[HSE06] cubic MgHfZn2 (Fm-3m): density of states within about 0.2 eV of the Fermi energy = 0.222 states/eV per atom, mean magnitude of the group velocity on the Fermi surface = 7.612 10⁵ m/s
[PBEsol] hexagonal aluminum diboride (AlB2) (P6/mmm), (10-11) facet, 18.3 Å film: density of states within about 0.2 eV of the Fermi energy = 0.100 states/eV per atom
[LDA] (010)-oriented orthorhombic La2AlSi surface (Pmc21), 12.1 Å film: density of states within about 0.2 eV of the Fermi energy = 1.126 states/eV per atom
[HSE06] (010)-oriented orthorhombic FeCo6Ga5 surface (Cmmm), 12.1 Å film (remark: doubtful: the cells may be in different spin or electronic states, so their differences needn't come from the stated change): density of states within about 0.2 eV of the Fermi energy = 0.225 states/eV per atom, spin polarization around the Fermi energy = 3.89 %, largest single-site spin moment (m_max) = 3.219 μ_B
[r2SCAN+rVV10] (11-20)-oriented rhombohedral FePt2Au surface (R-3m), 4.1 Å film: density of states within about 0.2 eV of the Fermi energy = 0.642 states/eV per atom, spin polarization around the Fermi energy = -36.74 %, largest single-site spin moment (m_max) = 3.344 μ_B
[r2SCAN] Ir3Sn4, (10-11) film, about 7 Å thick (remark: doubtful): density of states within about 0.2 eV of the Fermi energy = 0.433 states/eV per atom
[HISS] Sc4Pt2AgZn (R-3m): density of states within about 0.2 eV of the Fermi energy = 0.430 states/eV per atom
[PBEsol] (101)-oriented tetragonal Sr5Mg4Zn surface (P4/mmm), 11.9 Å film: density of states within about 0.2 eV of the Fermi energy = 0.972 states/eV per atom
[LDA] (101)-oriented tetragonal Ni2TlSe2 surface (I4/mmm), 7.3 Å film: density of states within about 0.2 eV of the Fermi energy = 0.956 states/eV per atom
[r2SCAN] (100)-oriented tetragonal Sm2Fe2O3Se2 surface (I4/mmm), 3.9 Å film: density of states within about 0.2 eV of the Fermi energy = 0.710 states/eV per atom, spin polarization around the Fermi energy = 42.64 %, largest single-site spin moment (m_max) = 5.030 μ_B
[PBEsol] (001)-oriented orthorhombic Fe2Ni surface (Cmcm), 5.1 Å film: density of states within about 0.2 eV of the Fermi energy = 1.114 states/eV per atom, spin polarization around the Fermi energy = -67.82 %, largest single-site spin moment (m_max) = 2.891 μ_B
[PBEsol] VPt7 (I4/mmm), (100) surface, 7.8 Å film: density of states within about 0.2 eV of the Fermi energy = 1.046 states/eV per atom, largest single-site spin moment (m_max) = 0.000 μ_B
[r2SCAN] (001)-oriented orthorhombic Nb6Mo5Ge surface (Immm), 6.8 Å film: density of states within about 0.2 eV of the Fermi energy = 1.108 states/eV per atom
[HSE03] (010)-oriented monoclinic ScCoTiSi2 surface (C2/m), 7.7 Å film: density of states within about 0.2 eV of the Fermi energy = 0.637 states/eV per atom
[PBEsol] (11-20)-oriented trigonal AuAg4In surface (P3m1), 5.9 Å film (remark: doubtful): density of states within about 0.2 eV of the Fermi energy = 0.342 states/eV per atom
[PBEsol] ScZr2Co (Pnma), (100) surface, 9.2 Å film: density of states within about 0.2 eV of the Fermi energy = 1.391 states/eV per atom